DFT-r2SCAN predicts that AlIn3P4 (space group Cmce) (remark: doubtful: the cell and its end members may not have kept one structure) has an energy of mixing from AlP and InP in the P63/mmc structure of 44.25 meV/atom.